We ran G0W0@ωB97X-D3(BJ)//ωB97X-D3(BJ) on gaseous CoMe2 (name: dimethylcobalt) (remark: not checked against measurements) and found that its vertical ionization energy from occupied level 7 (counted from the HOMO, degenerate levels as one) is 11.8 eV, its vertical ionization energy from occupied level 8 (counted from the HOMO, degenerate levels as one) is 12.6 eV, its vertical ionization energy from occupied level 9 (counted from the HOMO, degenerate levels as one) is 12.6 eV, its vertical ionization energy from occupied level 10 (counted from the HOMO, degenerate levels as one) is 13.2 eV, its vertical ionization energy from occupied level 11 (counted from the HOMO, degenerate levels as one) is 13.3 eV and its vertical ionization energy from occupied level 12 (counted from the HOMO, degenerate levels as one) is 13.4 eV.
We ran G0W0@ωB97X-D3(BJ)//ωB97X-D3(BJ) on gaseous Ir(CO)(NH3) (name: ammine(carbonyl)iridium) (remark: not checked against measurements) and found that its vertical ionization energy from occupied level 7 (counted from the HOMO, degenerate levels as one) is 13.3 eV, its vertical ionization energy from occupied level 8 (counted from the HOMO, degenerate levels as one) is 14.5 eV, its vertical ionization energy from occupied level 9 (counted from the HOMO, degenerate levels as one) is 15.7 eV, its vertical ionization energy from occupied level 10 (counted from the HOMO, degenerate levels as one) is 18.0 eV, its vertical ionization energy from occupied level 11 (counted from the HOMO, degenerate levels as one) is 18.6 eV and its vertical ionization energy from occupied level 12 (counted from the HOMO, degenerate levels as one) is 29.8 eV.
We ran G0W0@ωB97X-D3(BJ)//ωB97X-D3(BJ) on gaseous GeMe3(NC4H8) (name: trimethyl(pyrrolidino)germane) and found that its vertical ionization energy from occupied level 7 (counted from the HOMO, degenerate levels as one) is 13.7 eV, its vertical ionization energy from occupied level 8 (counted from the HOMO, degenerate levels as one) is 14.2 eV, its vertical ionization energy from occupied level 9 (counted from the HOMO, degenerate levels as one) is 14.7 eV, its vertical ionization energy from occupied level 10 (counted from the HOMO, degenerate levels as one) is 15.0 eV, its vertical ionization energy from occupied level 11 (counted from the HOMO, degenerate levels as one) is 16.3 eV and its vertical ionization energy from occupied level 12 (counted from the HOMO, degenerate levels as one) is 17.0 eV.
We ran G0W0@ωB97X-D3(BJ)//ωB97X-D3(BJ) on gaseous SiH2(tBu) (name: (tert-butyl)dihydridosilicon) (remark: not checked against measurements) and found that its vertical ionization energy from occupied level 7 (counted from the HOMO, degenerate levels as one) is 12.4 eV, its vertical ionization energy from occupied level 8 (counted from the HOMO, degenerate levels as one) is 13.3 eV, its vertical ionization energy from occupied level 9 (counted from the HOMO, degenerate levels as one) is 13.9 eV, its vertical ionization energy from occupied level 10 (counted from the HOMO, degenerate levels as one) is 15.0 eV, its vertical ionization energy from occupied level 11 (counted from the HOMO, degenerate levels as one) is 15.3 eV and its vertical ionization energy from occupied level 12 (counted from the HOMO, degenerate levels as one) is 16.9 eV.
When gaseous MoCpCl(CO)2 (name: dicarbonylchloro(cyclopentadienyl)molybdenum) is calculated with G0W0@ωB97X-D3(BJ)//ωB97X-D3(BJ) (remark: not checked against measurements; a ground state's spin is unsure), the vertical ionization energy from occupied level 7 (counted from the HOMO, degenerate levels as one) is 13.9 eV, the vertical ionization energy from occupied level 8 (counted from the HOMO, degenerate levels as one) is 14.2 eV, the vertical ionization energy from occupied level 9 (counted from the HOMO, degenerate levels as one) is 14.2 eV, the vertical ionization energy from occupied level 10 (counted from the HOMO, degenerate levels as one) is 14.7 eV, the vertical ionization energy from occupied level 11 (counted from the HOMO, degenerate levels as one) is 14.8 eV and the vertical ionization energy from occupied level 12 (counted from the HOMO, degenerate levels as one) is 15.2 eV.
When gaseous Y(OH)(OiPr)2 (name: hydroxodiisopropoxoyttrium) is calculated with G0W0@ωB97X-D3(BJ)//ωB97X-D3(BJ) (remark: not checked against measurements), the vertical ionization energy from occupied level 7 (counted from the HOMO, degenerate levels as one) is 14.5 eV, the vertical ionization energy from occupied level 8 (counted from the HOMO, degenerate levels as one) is 15.0 eV, the vertical ionization energy from occupied level 9 (counted from the HOMO, degenerate levels as one) is 15.0 eV, the vertical ionization energy from occupied level 10 (counted from the HOMO, degenerate levels as one) is 15.4 eV, the vertical ionization energy from occupied level 11 (counted from the HOMO, degenerate levels as one) is 15.8 eV and the vertical ionization energy from occupied level 12 (counted from the HOMO, degenerate levels as one) is 18.8 eV.
When gaseous ZrCpCl3 (name: trichloro(cyclopentadienyl)zirconium) is calculated with G0W0@ωB97X-D3(BJ)//ωB97X-D3(BJ) (remark: not checked against measurements), the vertical ionization energy from occupied level 7 (counted from the HOMO, degenerate levels as one) is 14.4 eV, the vertical ionization energy from occupied level 8 (counted from the HOMO, degenerate levels as one) is 14.8 eV, the vertical ionization energy from occupied level 9 (counted from the HOMO, degenerate levels as one) is 18.5 eV, the vertical ionization energy from occupied level 10 (counted from the HOMO, degenerate levels as one) is 19.0 eV, the vertical ionization energy from occupied level 11 (counted from the HOMO, degenerate levels as one) is 23.6 eV and the vertical ionization energy from occupied level 12 (counted from the HOMO, degenerate levels as one) is 24.0 eV.
When gaseous SeCl(NEtMe) (name: chloro(ethylmethylamido)selenium) is calculated with G0W0@ωB97X-D3(BJ)//ωB97X-D3(BJ), the vertical ionization energy from occupied level 7 (counted from the HOMO, degenerate levels as one) is 13.2 eV, the vertical ionization energy from occupied level 8 (counted from the HOMO, degenerate levels as one) is 13.5 eV, the vertical ionization energy from occupied level 9 (counted from the HOMO, degenerate levels as one) is 14.1 eV, the vertical ionization energy from occupied level 10 (counted from the HOMO, degenerate levels as one) is 15.1 eV, the vertical ionization energy from occupied level 11 (counted from the HOMO, degenerate levels as one) is 15.7 eV and the vertical ionization energy from occupied level 12 (counted from the HOMO, degenerate levels as one) is 16.2 eV.
We ran G0W0@ωB97X-D3(BJ)//ωB97X-D3(BJ) on gaseous TiCl(OMe)3 (name: chlorotrimethoxotitanium) (remark: not checked against measurements) and found that its vertical ionization energy from occupied level 7 (counted from the HOMO, degenerate levels as one) is 15.8 eV, its vertical ionization energy from occupied level 8 (counted from the HOMO, degenerate levels as one) is 15.8 eV, its vertical ionization energy from occupied level 9 (counted from the HOMO, degenerate levels as one) is 16.0 eV, its vertical ionization energy from occupied level 10 (counted from the HOMO, degenerate levels as one) is 22.2 eV, its vertical ionization energy from occupied level 11 (counted from the HOMO, degenerate levels as one) is 23.3 eV and its vertical ionization energy from occupied level 12 (counted from the HOMO, degenerate levels as one) is 30.5 eV.
We ran G0W0@ωB97X-D3(BJ)//ωB97X-D3(BJ) on gaseous HfEt(NMe2) (name: (dimethylamido)(ethyl)hafnium) (remark: not checked against measurements; the spin-orbit correction may lower a closed shell slightly too much) and found that its vertical ionization energy from occupied level 7 (counted from the HOMO, degenerate levels as one) is 13.3 eV, its vertical ionization energy from occupied level 8 (counted from the HOMO, degenerate levels as one) is 14.2 eV, its vertical ionization energy from occupied level 9 (counted from the HOMO, degenerate levels as one) is 14.9 eV, its vertical ionization energy from occupied level 10 (counted from the HOMO, degenerate levels as one) is 15.2 eV, its vertical ionization energy from occupied level 11 (counted from the HOMO, degenerate levels as one) is 15.6 eV and its vertical ionization energy from occupied level 12 (counted from the HOMO, degenerate levels as one) is 15.9 eV.
We ran G0W0@ωB97X-D3(BJ)//ωB97X-D3(BJ) on gaseous MoF3Cl2 (name: dichlorotrifluoromolybdenum) (remark: not checked against measurements) and found that its vertical ionization energy from occupied level 7 (counted from the HOMO, degenerate levels as one) is 13.8 eV, its vertical ionization energy from occupied level 8 (counted from the HOMO, degenerate levels as one) is 14.6 eV, its vertical ionization energy from occupied level 9 (counted from the HOMO, degenerate levels as one) is 14.7 eV, its vertical ionization energy from occupied level 10 (counted from the HOMO, degenerate levels as one) is 15.2 eV, its vertical ionization energy from occupied level 11 (counted from the HOMO, degenerate levels as one) is 15.7 eV and its vertical ionization energy from occupied level 12 (counted from the HOMO, degenerate levels as one) is 16.3 eV.
When gaseous P(CF3)3 (name: tris(trifluoromethyl)phosphine) is calculated with G0W0@ωB97X-D3(BJ)//ωB97X-D3(BJ), the vertical ionization energy from occupied level 7 (counted from the HOMO, degenerate levels as one) is 17.6 eV.
When gaseous RhMe(CO)3 (name: tricarbonyl(methyl)rhodium) is calculated with G0W0@ωB97X-D3(BJ)//ωB97X-D3(BJ) (remark: not checked against measurements), the vertical ionization energy from occupied level 7 (counted from the HOMO, degenerate levels as one) is 13.5 eV, the vertical ionization energy from occupied level 8 (counted from the HOMO, degenerate levels as one) is 15.0 eV, the vertical ionization energy from occupied level 9 (counted from the HOMO, degenerate levels as one) is 16.1 eV, the vertical ionization energy from occupied level 10 (counted from the HOMO, degenerate levels as one) is 16.6 eV, the vertical ionization energy from occupied level 11 (counted from the HOMO, degenerate levels as one) is 17.0 eV and the vertical ionization energy from occupied level 12 (counted from the HOMO, degenerate levels as one) is 19.4 eV.
We ran G0W0@ωB97X-D3(BJ)//ωB97X-D3(BJ) on gaseous BrF3 (name: bromine trifluoride) and found that its vertical ionization energy from occupied level 7 (counted from the HOMO, degenerate levels as one) is 18.2 eV and its vertical ionization energy from occupied level 8 (counted from the HOMO, degenerate levels as one) is 19.2 eV.
When gaseous NClBr (name: bromochloronitrogen) is calculated with G0W0@ωB97X-D3(BJ)//ωB97X-D3(BJ) (remark: not checked against measurements), the vertical ionization energy from occupied level 7 (counted from the HOMO, degenerate levels as one) is 12.3 eV, the vertical ionization energy from occupied level 8 (counted from the HOMO, degenerate levels as one) is 13.9 eV, the vertical ionization energy from occupied level 9 (counted from the HOMO, degenerate levels as one) is 14.7 eV, the vertical ionization energy from occupied level 10 (counted from the HOMO, degenerate levels as one) is 15.2 eV, the vertical ionization energy from occupied level 11 (counted from the HOMO, degenerate levels as one) is 16.0 eV and the vertical ionization energy from occupied level 12 (counted from the HOMO, degenerate levels as one) is 16.3 eV.
We ran G0W0@ωB97X-D3(BJ)//ωB97X-D3(BJ) on gaseous Hf(NMe2)(OMe) (name: (dimethylamido)(methoxo)hafnium) (remark: not checked against measurements) and found that its vertical ionization energy from occupied level 7 (counted from the HOMO, degenerate levels as one) is 15.1 eV, its vertical ionization energy from occupied level 8 (counted from the HOMO, degenerate levels as one) is 15.5 eV, its vertical ionization energy from occupied level 9 (counted from the HOMO, degenerate levels as one) is 15.5 eV, its vertical ionization energy from occupied level 10 (counted from the HOMO, degenerate levels as one) is 15.6 eV, its vertical ionization energy from occupied level 11 (counted from the HOMO, degenerate levels as one) is 16.1 eV and its vertical ionization energy from occupied level 12 (counted from the HOMO, degenerate levels as one) is 20.0 eV.